Q: What does DFT (r2SCAN) give for FeMnSi₂Y [I4̄m2, No. 119]?
A: The ρ_calc is 5.34 g/cm³, the energy above the lowest-energy combination of other phases is 0 meV per atom, the cohesive energy per atom is 4.88 eV atom⁻¹ and the DOS(E_F) is 0.21 per eV per atom.

Q: What does r²SCAN+U give for B₂GdO₆Ti [P1̄, No. 2]?
A: The ρ_calc is 4.93 g/cm³ and the energy above the lowest-energy combination of other phases is 17 meV per atom.

Task: estimate the DFT (r2SCAN) result for Be₂C₂Si [P4̄m2, No. 115].
Answer: ρ_calc 2.85 g/cm³, energy above the lowest-energy combination of other phases 44 meV per atom and cohesive energy per atom 5.75 eV atom⁻¹

Task: estimate the r²SCAN+rVV10 result for CdBe3Te4 [P-43m].
Answer: ρ_calc 5.33 g/cm³, energy above the lowest-energy combination of other phases 63 meV per atom and cohesive energy per atom 3.29 eV atom⁻¹

Q: What does DFT (r2SCAN) give for HfO₁₂Pb₂Sc₄ [P1, No. 1]?
A: The ρ_calc is 6.93 g/cm³ and the energy above the lowest-energy combination of other phases is 28 meV per atom.

Task: estimate the DFT (r2SCAN) result for Au₄Pt₅ [I4/mmm, No. 139].
Answer: ρ_calc 20.07 g/cm³, energy above the lowest-energy combination of other phases 52 meV per atom, cohesive energy per atom 4.63 eV atom⁻¹ and DOS(E_F) 0.63 per eV per atom

Q: What does DFT (r2SCAN) give for AlAu₆Ga₂ [P6̄2m, No. 189] (treated as non-magnetic)?
A: The ρ_calc is 14.69 g/cm³, the cohesive energy per atom is 3.45 eV atom⁻¹ and the DOS(E_F) is 0.239 per eV per atom.

Task: estimate the DFT (r2SCAN) result for CoNi3H4 [Pm-3m].
Answer: ρ_calc 7.77 g/cm³, energy above the lowest-energy combination of other phases 62 meV per atom, cohesive energy per atom 3.46 eV atom⁻¹ and DOS(E_F) 0.49 per eV per atom

Task: estimate the DFT (r2SCAN) result for Nb₃Te₄ [P6₃/m, No. 176].
Answer: ρ_calc 7.07 g/cm³, energy above the lowest-energy combination of other phases -41 meV per atom, cohesive energy per atom 4.61 eV atom⁻¹ and DOS(E_F) 0.48 per eV per atom

Q: What does DFT (r2SCAN) give for ordered In₀.₅Ga₀.₅F₂ [Cmcm, No. 63]?
A: The ρ_calc is 4.57 g/cm³, the energy above the lowest-energy combination of other phases is 29 meV per atom and the cohesive energy per atom is 3.99 eV atom⁻¹.

Task: estimate the DFT (r2SCAN) result for MgN₂Ti [Pnma, No. 62].
Answer: ρ_calc 3.64 g/cm³, energy above the lowest-energy combination of other phases 36 meV per atom and cohesive energy per atom 5.52 eV atom⁻¹

Q: What does r²SCAN+rVV10 give for InSbO2F4 [P2/c]?
A: The ρ_calc is 5.56 g/cm³, the energy above the lowest-energy combination of other phases is 21 meV per atom and the cohesive energy per atom is 4.13 eV atom⁻¹.

Q: What does r²SCAN+D4 give for ClO₄TeV [P2₁, No. 4]?
A: The ρ_calc is 4.15 g/cm³ and the energy above the lowest-energy combination of other phases is 23 meV per atom.

Q: What does DFT (r2SCAN) give for Li₅O₃₀V₁₂ [C2/m, No. 12]?
A: The ρ_calc is 3.47 g/cm³, the energy above the lowest-energy combination of other phases is 20 meV per atom, the cohesive energy per atom is 5.73 eV atom⁻¹ and the DOS(E_F) is 0.22 per eV per atom.

Task: estimate the DFT (r2SCAN) result for CuPt₂ [P3̄m1, No. 164].
Answer: ρ_calc 17.69 g/cm³, cohesive energy per atom 5.21 eV atom⁻¹ and DOS(E_F) 0.979 per eV per atom

Q: What does DFT (r2SCAN) give for C-type AlP3O9 [Cc]?
A: The ρ_calc is 2.94 g/cm³, the energy above the lowest-energy combination of other phases is -89 meV per atom and the cohesive energy per atom is 5.57 eV atom⁻¹.
Measurements on AlP3O9 (Cc) find a density of 2.9 g/cm³ (monoclinic, single crystal, direct density measurement).

Task: estimate the DFT (r2SCAN) result for HgIn₁₅O₂₄ [P1, No. 1].
Answer: ρ_calc 7.25 g/cm³, energy above the lowest-energy combination of other phases 26 meV per atom and cohesive energy per atom 4.35 eV atom⁻¹

Task: estimate the DFT (r2SCAN) result for Hf₅N₉Y₃ [Cm, No. 8].
Answer: ρ_calc 9.34 g/cm³, energy above the lowest-energy combination of other phases 57 meV per atom, cohesive energy per atom 7.05 eV atom⁻¹ and DOS(E_F) 0.21 per eV per atom

Task: estimate the DFT (r2SCAN) result for AlScTe [P4/nmm, No. 129].
Answer: ρ_calc 4.79 g/cm³, energy above the lowest-energy combination of other phases 307 meV per atom, cohesive energy per atom 4.00 eV atom⁻¹ and DOS(E_F) 0.60 per eV per atom

Q: What does DFT (r2SCAN) give for C11b Al₂Fe?
A: The ρ_calc is 4.81 g/cm³, the energy above the lowest-energy combination of other phases is -21 meV per atom, the cohesive energy per atom is 4.21 eV atom⁻¹ and the DOS(E_F) is 0.01 per eV per atom.

Task: estimate the r²SCAN+U+rVV10 result for nickel(II) metavanadate (NiV₂O₆) [C2/m, No. 12].
Answer: ρ_calc 4.44 g/cm³ and energy above the lowest-energy combination of other phases 11 meV per atom

Task: estimate the DFT (r2SCAN) result for Cu₃Ni [Pm3̄m, No. 221].
Answer: ρ_calc 9.30 g/cm³, energy above the lowest-energy combination of other phases 32 meV per atom, cohesive energy per atom 4.05 eV atom⁻¹ and DOS(E_F) 0.47 per eV per atom

Task: estimate the r²SCAN+rVV10 result for BiSbTe₃ [P2/m, No. 10].
Answer: ρ_calc 6.97 g/cm³, energy above the lowest-energy combination of other phases 0 meV per atom and cohesive energy per atom 2.77 eV atom⁻¹

Q: What does hybrid DFT (HSE06) give for TlGa8Al7As16 [I-42m]?
A: The ρ_calc is 4.78 g/cm³ and the energy above the lowest-energy combination of other phases is 14 meV per atom.